r²SCAN gives cleavage on the (111) plane of ZrC [Fm-3m] (stepped cleavage, 6.66 × 6.66 Å surface cell, γ = 60°) (remark: not checked against measurements; may depend on the slab's thickness; r2SCAN probably overstates the clean faces' magnetism) a relaxed work of separation (both faces together, for the lowest structure found in r2SCAN) of 5.73 J/m².
rev-vdW-DF2//r2SCAN+rVV10 predicts that the reaction Ru(acac)2(CO)2 → Ru(acac)2(CO)* + CO* (Ru(acac)2(CO)2 = bis(acetylacetonato)dicarbonylruthenium) on clean (0001) surface of ruthenium (1.57 nm² supercell) (remark: r2SCAN+rVV10 missed its lab check on barriers; the adsorbed molecule has a nearly broken bond) has an activation barrier (from the adsorbed state) of 0.51 eV.
rev-vdW-DF2//r2SCAN+rVV10 gives SiMeCl3 adsorbed on bare α-Al2O3(0001) (coverage 0.73 per nm², reacted: split into SiCH3Cl2 (on Al and O) and Cl (on Al), 1 Si-Cl bond opened) (remark: not checked against measurements; other products may be lower) a reactive adsorption energy from the gas (negative if exothermic) of -2.21 eV.
scalar-relativistic r2SCAN predicts that a free pair of neutral sodium and niobium atoms (lowest state found, positive when the dipole vector (− to +) points toward Nb) has a dipole moment (0.5 Å apart) of -2.01 D, a dipole moment (0.6 Å apart) of 2.21 D, a dipole moment (0.7 Å apart) of 2.20 D, a dipole moment (0.8 Å apart) of 1.70 D, a dipole moment (0.9 Å apart) of 1.09 D and a dipole moment (1 Å apart) of 0.54 D.
rev-vdW-DF2 gives MoO2(C2H4)I/Mo(110) a Mo-H bond length within the adsorbate of 2.10 Å, a C-C bond length within the adsorbate of 1.48 Å, a C-H bond length within the adsorbate of 1.15 Å, a Mo-I bond length within the adsorbate of 2.85 Å and a longest Mo-O bond length within the adsorbate of 2.15 Å.
LAK on r2SCAN geometries predicts that an O atom (bonded to 3 In and 1 Ga; 2.78 Å from the defect) at an O vacancy holding one H (charge -1; as H on metal; the missing O was bonded to 2 In and 1 Ga; nearest metals Ga at 1.7 Å, In at 2.1 Å, Zn at 2.7 Å, In at 3.4 Å and Zn at 3.5 Å) in a-In–Ga–Zn–O with cation ratio In:Ga:Zn = 4:2:3 (remark: such values missed their lab check; a learned potential made the glass; it may ionize in a larger cell; metals trap two of the electrons, and in HSE06 such forms are almost never as stable as charge +1; includes a lasting rearrangement of the glass) has a quadrupole coupling C_Q of ¹⁷O of -2.11 MHz.
r²SCAN gives the P–O complex (P_Si–O_N) in beta-Si3N4 (q = 0, N site (3 × Si, 1.73 Å)) a Bader charge of N (one atom 1.7 Å from the defect's centre) of -2.23 e, a Bader charge of N (mean over 2 atoms 1.8 Å from the defect's centre) of -2.19 e, a Bader charge of Si (mean over 3 atoms 2.8 Å from the defect's centre) of 3.09 e, a Bader charge of Si (one atom 2.9 Å from the defect's centre) of 3.12 e, a Bader charge of N (one atom 3.1 Å from the defect's centre) of -2.31 e and a Bader charge of Si (mean over 2 atoms 3.3 Å from the defect's centre) of 3.08 e.
scalar-relativistic r2SCAN predicts that a free pair of neutral zirconium and molybdenum atoms (most stable electronic state found, E = 0 for the dissociated atoms) (remark: not checked against measurements; r2SCAN's free Zr atom has a configuration that isn't the lowest in CCSD(T)) has an interaction energy (1.6 Å apart) of 4.794 eV, an interaction energy (1.8 Å apart) of -0.962 eV and an interaction energy (2 Å apart) of -2.369 eV.
scalar-relativistic LDA gives a free pair of neutral zinc and germanium atoms (head-on impact, CM-frame energies, lowest electronic state obtained) (remark: not checked against measurements) a distance of closest approach (at 1000 eV) of 0.568 Å and a distance of closest approach (at 3000 eV) of 0.3959 Å.
r2SCAN+rVV10//rev-vdW-DF2 gives CH3CH(CH3)NCHCNC(CH3)CH3 adsorbed on Ni(111) (remark: the same calculation in rev-vdW-DF2 missed its lab check) a formation energy (against CH4(g), NH3(g) and H2(g)) of 7.09 eV.
ωB97X-D3(BJ) predicts that gaseous Ni(OMe)2⁺ (quartet, cation of: dimethoxonickel) (remark: a ground state's spin is unsure) has a shortest Ni-O distance (center to ligand) of 1.699 Å, a longest Ni-O distance (center to ligand) of 1.751 Å and a O-Ni-O angle of 169 degrees.
optB88-vdW//rev-vdW-DF2 gives the dissociation of adsorbed CH3O into adsorbed CH3 and O on Ir(211) (remark: the same calculation in rev-vdW-DF2 missed its lab check) an activation barrier from the adsorbed reactant of 1.47 eV.